Computed values

Crystal, Case, Method, Remark, Energy relative to the polar orthorhombic Pca2_1 film [meV per formula unit]
monoclinic (P21/c) HfO2 with Mg on 3.12% of the cation sites and compensating vacancies on 1.56% of the O sites, "clamped to the polar phase's (001) plane at -2% biaxial strain, in its own lowest orientation, one quasi-random Hf31MgO63 cell", DFT-LDA, not checked against measurements, -37.0